{"compound": "Sb3Te2", "space_group": "R-3m", "method": "GGA-PBEsol", "remark": "without LO-TO splitting", "highest optical phonon frequency at Γ [1/cm]": 155}